crystal	symmetry	case	theory	result
monoclinic SnGe3Se2S2	Pm	+3% biaxial strain in the (001) plane, other dimensions held	rev-vdW-DF2	mean distance to the nearest neighbour 2.520 Å; shortest distance from Se to its first shell of neighbours 2.631 Å; longest distance from Se to its first shell of neighbours 3.394 Å
Zr2CSn MAX phase	P63/mmc	+1.5% biaxial strain in the (0001) plane, other dimensions held	DFT-r2SCAN	mean distance to the nearest neighbour 2.533 Å; shortest distance from Zr to its first shell of neighbours 2.335 Å; longest distance from Zr to its first shell of neighbours 2.335 Å
orthorhombic SnPtS4	Imma	+1.5% shear strain between [100] and [010]	DFT-PBEsol	mean distance to the nearest neighbour 2.410 Å; shortest distance from Sn to its first shell of neighbours 2.552 Å; longest distance from Sn to its first shell of neighbours 2.580 Å
TiSnSe2Te2	-	2D sheet, on the lattice of HfSnSe2Te2	DFT-PBE	mean distance to the nearest neighbour 2.679 Å; height between the outermost atoms 3.292 Å; mean distance from the Ti site to its 6 nearest neighbours 2.708 Å
orthorhombic P2S3	Pnma	on the lattice of P2Se3	PBE+D3(BJ)	mean distance to the nearest neighbour 2.164 Å; mean distance from the S site to its first shell of neighbours 2.357 Å
monoclinic ordered Sn0.1Si0.4Ge0.5	Cm	+3.6% biaxial strain in the (010) plane, other dimensions held	DFT-PBE	mean distance to the nearest neighbour 2.506 Å; shortest distance from Ge to its first shell of neighbours 2.482 Å; longest distance from Ge to its first shell of neighbours 2.735 Å
orthorhombic In2Ga2PSb3	Amm2	+2.4% biaxial strain in the (001) plane, other dimensions held	DFT-PBEsol	mean distance to the nearest neighbour 2.625 Å; shortest distance from In to its first shell of neighbours 2.682 Å; longest distance from In to its first shell of neighbours 2.870 Å
WSSe	P3m1	+2.4% biaxial strain in the (0001) plane, other dimensions held	PBE+D3(BJ)	mean distance to the nearest neighbour 2.478 Å; shortest distance from S to its first shell of neighbours 2.430 Å; longest distance from S to its first shell of neighbours 2.440 Å
Si2N2O	Cmc21	+2% uniaxial strain along [100], other dimensions held	DFT (LDA)	mean distance to the nearest neighbour 1.671 Å; shortest distance from Si to its first shell of neighbours 1.636 Å; longest distance from Si to its first shell of neighbours 1.733 Å
orthorhombic ordered Zr0.25Hf0.75Si	Pmm2	on the lattice of ZrTa3Si4	DFT-PBEsol	mean distance to the nearest neighbour 2.607 Å; mean distance from the Hf site to its 10 nearest neighbours 2.807 Å
B20 CoGe	P213	+5.4% shear strain between [001] and [110]	DFT-PBEsol	mean distance to the nearest neighbour 2.354 Å; shortest distance from Ge to its first shell of neighbours 2.325 Å; longest distance from Ge to its first shell of neighbours 2.911 Å
cubic NbFeCoSi	F-43m	+3% uniaxial strain along [110], other dimensions held	DFT-PBEsol	mean distance to the nearest neighbour 2.505 Å; shortest distance from Fe to its first shell of neighbours 2.507 Å; longest distance from Fe to its first shell of neighbours 2.567 Å